{"formula": "Nd3Ni6Ga2", "sg": "Im-3m", "xc": "r2SCAN meta-GGA", "mean Bader basin volume (Nd) [Å³]": 20.6, "mean Bader basin volume (Ni) [Å³]": 14.3, "mean Bader basin volume (Ga) [Å³]": 16.9}
{"formula": "Y5HgSe4", "sg": "I4/m", "xc": "r2SCAN+rVV10", "mean Bader basin volume (Y) [Å³]": 16.1, "mean Bader basin volume (Hg) [Å³]": 38.1, "mean Bader basin volume (Se) [Å³]": 31.9}
{"formula": "AgSeO3", "sg": "P2_1/m", "xc": "r2SCAN+rVV10", "mean Bader basin volume (Ag) [Å³]": 17.8, "mean Bader basin volume (Se) [Å³]": 12.4, "mean Bader basin volume (O) [Å³]": 13.4}
{"formula": "NaCa3RhO6", "sg": "R-3c", "xc": "r2SCAN meta-GGA", "mean Bader basin volume (Na) [Å³]": 7.5, "mean Bader basin volume (Ca) [Å³]": 11.6, "mean Bader basin volume (Rh) [Å³]": 9.8, "mean Bader basin volume (O) [Å³]": 13.8}